Calculated properties

Formula, Symmetry, Case, Theory, Result
InO, I4/mmm, -1% biaxial strain in the (001) plane, DFT-LDA, energy difference ΔE with respect to the unstrained lattice 2.372 meV atom⁻¹; mean biaxial stress (tension positive) -1.968 GPa
MgCdSTe, Pmm2, -4.5% biaxial strain in the (001) plane, GGA-PBEsol, energy difference ΔE with respect to the unstrained lattice 17.01 meV atom⁻¹; mean biaxial stress (tension positive) -2.208 GPa
monoclinic ordered Cd0.25Zn0.75Se0.75Te0.25, Cm, "ε_[001] = -3%, uniaxial", r²SCAN, "energy difference ΔE with respect to the unstrained lattice 4.286 meV atom⁻¹; uniaxial stress (+ tensile, − compressive) -1.758 GPa"
orthorhombic Ti4Co3Cu, Pmmm, under +3% shear between [100] and [010], EAM (force field), energy difference ΔE with respect to the unstrained lattice 3.482 meV atom⁻¹; shear stress 2.601 GPa
triclinic ordered Mo0.75W0.25O3, P1, +1.5% biaxial strain parallel to (001), PET-OMAD-S (machine-learned potential), energy difference ΔE with respect to the unstrained lattice 0.884 meV atom⁻¹; mean biaxial stress (tension positive) 0.602 GPa
phase III KNO3, -, +1% biaxial strain parallel to (10-10), r2SCAN+D3(BJ), energy difference ΔE with respect to the unstrained lattice -0.052 meV atom⁻¹; mean biaxial stress (tension positive) 0.303 GPa
tetragonal MgAg2SnS4, P-42m, -1% biaxial strain parallel to (001), r²SCAN, energy difference ΔE with respect to the unstrained lattice 0.766 meV atom⁻¹; mean biaxial stress (tension positive) -0.517 GPa
orthorhombic ordered Sc0.5Al0.5N, Pmmn, "ε_[100] = +3%, uniaxial", AM05, "energy difference ΔE with respect to the unstrained lattice 12.16 meV atom⁻¹; uniaxial stress (+ tensile, − compressive) 12.87 GPa"
orthorhombic BSeCl, Amm2, "ε_[010] = +2%, uniaxial", rVV10, "energy difference ΔE with respect to the unstrained lattice 0.514 meV atom⁻¹; uniaxial stress (+ tensile, − compressive) 0.333 GPa"
trigonal ordered GaTe0.75Se0.25, P3m1, under +2.25% shear between [0001] and [11-20], rVV10, energy difference ΔE with respect to the unstrained lattice 0.371 meV atom⁻¹; shear stress 0.175 GPa
Zn2OS, I-42d, -2.4% biaxial strain in the (100) plane, GGA-PBEsol, energy difference ΔE with respect to the unstrained lattice 6.214 meV atom⁻¹; mean biaxial stress (tension positive) -2.497 GPa
rhombohedral Sc2CS, R3m, +2% biaxial strain parallel to (0001), vdW-DF, energy difference ΔE with respect to the unstrained lattice 10.23 meV atom⁻¹; mean biaxial stress (tension positive) 5.191 GPa